Within r2SCAN with HSE06 band edges, iron substituting for yttrium in pyrochlore Y2Ge2O7 (under the most favorable growth conditions for the defect) is found to have a formation energy for E_F in the middle of the band gap of 0.37 eV.

Within r2SCAN with HSE06 band edges, vanadium substituting for bismuth in Bi6SeO12 in R-3, #148 (at the chemical potentials of the host's decomposition phases) (remark: further charges may be stable) is found to have a formation energy for E_F in the middle of the band gap of 0.07 eV.

Within r2SCAN with HSE06 band edges, As on Ge's site in Ge(SeO3)2 in P21/c (in the growth that favours it most) is found to have a formation energy for E_F in the middle of the band gap of 0.38 eV.

Antisite aluminum on the zinc sublattice in Zn2AlO2N in Cmc2_1, #36 (at the chemical potentials of the host's decomposition phases) was studied in r2SCAN with HSE06 band edges, where its formation energy for E_F in the middle of the band gap equals -0.33 eV.

Lanthanum substituting for barium in BaAl2Sb2O7 in R32, #155 (under the most favorable growth conditions for the defect) was studied in r2SCAN with HSE06 band edges (remark: further charges may be stable), where its formation energy for E_F in the middle of the band gap equals 1.50 eV.

O on F's site in SrAlF5 in P21/c (site 4e at 0.37 0.01 0.78, in the growth that favours it most) was studied in r2SCAN with HSE06 band edges, where its formation energy for E_F in the middle of the band gap equals 1.18 eV.

Molybdenum substituting for vanadium in ScVTe2O8 in P2_1/c, #14 (under the most favorable growth conditions for the defect) was studied in r2SCAN+rVV10 with HSE06 band edges, where its formation energy for E_F in the middle of the band gap equals -0.28 eV.

Within r2SCAN with HSE06 band edges, molybdenum substituting for niobium in Nb9O21(PO4) in I-4, #82 (Wyckoff position 8g (0.11, 0.22, -0.01), chemical potential limit giving the lowest defect formation energy) (remark: further charges may be stable; By its imaginary polar vibration the perfect crystal would distort at 0 K, and these numbers are for the undistorted form) is found to have a formation energy for E_F in the middle of the band gap of -0.83 eV.